Computed values

ωB97X-D3(BJ) run on gas-phase oxidative addition Ru(PhEt) + H2S → RuH(PhEt)(SH), PhEt: ethylbenzene finished: internuclear distance R(S-H) of the ruptured bond in the reaction product = 2.66 Å, Mayer bond index for the cleaved S-H bond in the product = 0.05, d(Ru–S) of the new bond in the product = 2.23 Å, Mayer bond order between the newly bonded Ru and S atoms in the product = 1.14, d(Ru–H) of the new bond in the product = 1.61 Å, Mayer bond order between the newly bonded Ru and H atoms in the product = 0.90
ωB97X-D3(BJ) run on the gas-phase oxidative addition Pt(CH3)2(cod) + H2S → PtH(CH3)2(cod)(SH), cod: 1,5-cyclooctadiene (remark: the path may end in a higher isomer of the product) finished: internuclear distance R(S-H) of the ruptured bond in the reaction product = 4.00 Å, Mayer bond index for the cleaved S-H bond in the product = 0.12, d(Pt–S) of the new bond in the product = 2.44 Å, Mayer bond order between the newly bonded Pt and S atoms in the product = 0.75, d(Pt–H) of the new bond in the product = 1.57 Å, Mayer bond order between the newly bonded Pt and H atoms in the product = 0.76